Calculated properties

At the ωB97M(2) with measured sublimation enthalpies and rev-vdW-DF2's formation energy of the solid level, the reaction Ni(dmap)2(g) + 3 SiH2Cl2(g) → NiSi2(s) + CH3N(CH3)CH2C(CH3)O(g) + CH3CHCH2(g) + CH3NCH2(g) + SiCl2(g) + H2(g) + 4 HCl(g) + H2O(g) (dmap: 1-dimethylamino-2-propoxide) (remark: the same calculation in ωB97M-V missed its lab check) shows a ΔHr at 298 K of 5.36 eV.

At the CCSD(T) with measured sublimation enthalpies and rev-vdW-DF2's formation energy of the solid level, the conversion of 5 gaseous MoI4, 3 gaseous SiCl4 and 6 gaseous H2 into solid Mo5Si3, 10 gaseous I2 and 12 gaseous HCl shows a ΔHr at 298 K of 7.83 eV.

According to ωB97M(2) with measured sublimation enthalpies, the reaction MoCp2Cl2(g) + 10/9 O3(g) → Mo(s) + 4/3 CpH(g) + 10/3 CO(g) + 2 HCl(g) (remark: the same calculation in ωB97M-V missed its lab check) has a ΔHr at 298 K of -5.46 eV.

At the ωB97M(2) with measured sublimation enthalpies and rev-vdW-DF2's formation energy of the solid level, the deposition of RuAl(s) from RuCl2(CO)3(g) and 5/3 Al(CH3)3(g) releasing 2/3 AlCl3(g), 5/2 C2H6(g) and 3 CO(g) (remark: the same calculation in ωB97M-V missed its lab check) shows a ΔHr at 298 K of -3.20 eV.

At the ωB97M-V with measured sublimation enthalpies level, the reaction Ni(CH2CHCH2)Cp(g) + 3 CH3CH(CH3)OH(g) → Ni(s) + 3 CH3C(CH3)O(g) + 8/3 CH3CHCH2(g) (remark: this method missed its lab check) shows a ΔHr at 298 K of -0.87 eV.

According to ωB97M(2) with measured sublimation enthalpies and rev-vdW-DF2's formation energy of the solid, the reaction TiCpCl3(g) + 7/2 SiH3CH3(g) → TiSi2(s) + 17/6 CH3CCH(g) + 3/2 SiCl2(g) + 22/3 H2(g) (remark: the same calculation in ωB97M-V missed its lab check) has a ΔHr at 298 K of 8.67 eV.

At the ωB97M-V with measured sublimation enthalpies level, the reaction Co(iPr-amd)2(g) + 2 BH3(g) → Co(s) + 2 BH2N(C(CH3)(NCH(CH3)2))(CH(CH3)2)(g) + H2(g) (iPr-amd: N,N'-diisopropylacetamidinate) (remark: this method missed its lab check) shows a ΔHr at 298 K of -3.95 eV.

According to CCSD(T) with measured sublimation enthalpies and rev-vdW-DF2's formation energy of the solid, the reaction 5 Ti(N(CH3)2)4(g) + 3 SiCl4(g) → Ti5Si3(s) + 20 CH3NCH2(g) + 4 H2(g) + 12 HCl(g) has a ΔHr at 298 K of 32.20 eV.